| compound | case | theory | remark | result |
|---|---|---|---|---|
| AlN(0001), with three F for every four top Al atoms | Al atom (bonded to 2 C and Cl, and to F of the surface) of intact adsorbed AlMe2Cl, coverage 1.00 per nm² | r²SCAN ΔSCF on r²SCAN+rVV10 geometries | its lab check passed, but had no case like this; the slab has an unscreened polarization field; the slab's own field lowers the top's lines by roughly 0.55 eV against the substrate's; its calibration, in a metal, may not carry over; at best metastable, as a reacted form is lower; a bond of the surface opens | Al 2p3/2 binding energy (referenced to the vacuum level of the adsorbate-free surface, calibrated to one measured line) 81.17 eV |
| adsorbate-free Co(0001) | Al atom (in CH3Al; bonded to C, and to 3 Co of the surface) of reacted AlHMe2 (split into CH3Al (on Co), H (on Co) and CH3 (on Co)), adsorbed at an areal density of 1.19/nm² | PBEsol ΔSCF on r²SCAN+rVV10 geometries | its lab check passed, but had no case like this; its calibration, in a metal, may not carry over; other products may be lower | BE(Al 2p3/2) relative to the Fermi edge with single-line experimental calibration 72.54 eV |
| adsorbate-free Al(111) | surface Al atom (bonded to 9 Al, and to O of the adsorbate; 0.2 Å above the adsorbate-free surface's top heavy atom) beside the adsorbed product of the step AlMe2(OiPr) → AlMe(OiPr)* + Me*, adsorbed at an areal density of 0.91/nm² | r²SCAN ΔSCF on r²SCAN+rVV10 geometries | its lab check passed, but had no case like this; the product may have lower forms | BE(Al 2p3/2) relative to the Fermi edge with single-line experimental calibration 73.16 eV; ΔEB(Al 2p3/2) relative to the substrate line 0.51 eV; initial-state contribution to the Al 2p3/2 core-level shift relative to the substrate peak 0.41 eV; Al 2p3/2 final-state shift vs. the substrate line 0.10 eV |
| α-Al₂O₃(0001) with mixed termination after chlorination, 5.1 terminal Cl and 5.1 bridging OH per square nanometre | surface Al atom (bonded to 3 O and Cl, and to O of the adsorbate; 1.8 Å below the adsorbate-free surface's top heavy atom) beside the adsorbed product of the step O-H* + AlMe2(OiPr) → O-AlMe(OiPr)* + CH4, adsorbed at an areal density of 0.73/nm² | r²SCAN ΔSCF on r²SCAN+rVV10 geometries | its lab check passed, but had no case like this; its calibration, in a metal, may not carry over; the product may have lower forms | Al 2p3/2 binding energy (referenced to the vacuum level of the adsorbate-free surface, calibrated to one measured line) 81.72 eV |
| clean (10-10)-oriented GaN surface | Al atom (bonded to 2 C and Cl, and to N of the surface) of intact adsorbed AlMe2Cl, adsorbed at an areal density of 1.01/nm² | PBEsol ΔSCF on r²SCAN+rVV10 geometries | its lab check passed, but had no case like this; its calibration, in a metal, may not carry over; at best metastable, as a reacted form is lower | Al 2p3/2 binding energy (referenced to the vacuum level of the adsorbate-free surface, calibrated to one measured line) 77.82 eV |
| fluorinated monoclinic HfO2(-111), with 18.3 F per nm² | Al atom (bonded to O and 2 C, and to F of the surface) of intact adsorbed AlMe2(OiPr), coverage 0.76 per nm² | r²SCAN ΔSCF on r²SCAN+rVV10 geometries | its lab check passed, but had no case like this; the surface is metastable, as it has a lower form; its calibration, in a metal, may not carry over; a bond of the surface opens | Al 2p3/2 binding energy (referenced to the vacuum level of the adsorbate-free surface, calibrated to one measured line) 80.30 eV |
| α-cristobalite SiO₂(101) with 4.9 Q³ silanols/nm² | Al atom (in CH6AlN2; bonded to N and C, and to 2 O of the surface) of the adsorbed product of the step O-AlMe2* + N2H4 → O-AlMe(NHNH2)* + CH4 (earlier: AlMe3 monomer binds at O-H and loses Me as CH4), adsorbed at an areal density of 0.61/nm² | HSE06 ΔSCF on r²SCAN+rVV10 geometries | its lab check passed, but had no case like this; its calibration, in a metal, may not carry over; the product may have lower forms | Al 2p3/2 binding energy (referenced to the vacuum level of the adsorbate-free surface, calibrated to one measured line) 79.57 eV |
| clean (110)-oriented NiAl surface | surface Al atom (bonded to 6 Ni and 4 Al, and to Mg of the adsorbate; 0.1 Å below the adsorbate-free surface's top heavy atom) beside adsorbed MgCp2 (with a ligand detached from its metal), adsorbed at an areal density of 1.08/nm² | RPBE ΔSCF on r²SCAN+rVV10 geometries | its lab check passed, but had no case like this; partly dissociated, with a bond stretched by over 18%; its calibration, in a metal, may not carry over | BE(Al 2p3/2) relative to the Fermi edge with single-line experimental calibration 72.36 eV |
| fluorinated wurtzite ZnO(10-10) with 11.9 F per nm² | Al atom (in AlCl2; bonded to 2 Cl, and to F and O of the surface) of reacted AlCl3 (split into AlCl2 (on F and O) and Cl (on Zn)), adsorbed at an areal density of 0.75/nm² | PBEsol ΔSCF on r²SCAN+rVV10 geometries | its lab check passed, but had no case like this; the surface is metastable, as it has a lower form; its calibration, in a metal, may not carry over; other products may be lower | Al 2p3/2 binding energy (referenced to the vacuum level of the adsorbate-free surface, calibrated to one measured line) 80.90 eV |
| F-covered Si(100)-p(2×1) with all dimers doubly occupied (one F per dimer Si) | Al atom (in C4H10Al; bonded to 2 C, and to 2 F of the surface) of reacted AlEt3 (split into C4H10AlF (with F from the slab, on F) and C2H5 (on Si)), adsorbed at an areal density of 0.85/nm² | r²SCAN ΔSCF on r²SCAN+rVV10 geometries | its lab check passed, but had no case like this; its calibration, in a metal, may not carry over; other products may be lower | Al 2p3/2 binding energy (referenced to the vacuum level of the adsorbate-free surface, calibrated to one measured line) 79.48 eV |
| clean (110)-oriented GaAs surface | Al atom (bonded to 2 C and Cl, and to As of the surface) of intact adsorbed AlMe2Cl, adsorbed at an areal density of 0.74/nm² | HSE06 ΔSCF on r²SCAN+rVV10 geometries | its lab check passed, but had no case like this; its calibration, in a metal, may not carry over | Al 2p3/2 binding energy (referenced to the vacuum level of the adsorbate-free surface, calibrated to one measured line) 78.07 eV |
| bare Mo(110) | Al atom (bonded to C, and to 3 Mo of the surface) of intact adsorbed AlHMe2, coverage 0.89 per nm² | RPBE ΔSCF on r²SCAN+rVV10 geometries | its lab check passed, but had no case like this; partly dissociated, with a bond stretched by over 18%; its calibration, in a metal, may not carry over; at best metastable, as a reacted form is lower | BE(Al 2p3/2) relative to the Fermi edge with single-line experimental calibration 72.64 eV |
| clean (111)-oriented Cu₂O surface | Al atom (in C4H10Al; bonded to 2 C, and to 2 O of the surface) of reacted AlEt3 (split into C4H10Al (on Cu and O) and C2H5O (with O from the slab, with no bond to the surface)), adsorbed at an areal density of 0.81/nm² | PBEsol ΔSCF on r²SCAN+rVV10 geometries | its lab check passed, but had no case like this; another termination may be more stable; the surface is metastable, as it has a lower form; its calibration, in a metal, may not carry over; other products may be lower | Al 2p3/2 binding energy (referenced to the vacuum level of the adsorbate-free surface, calibrated to one measured line) 78.25 eV |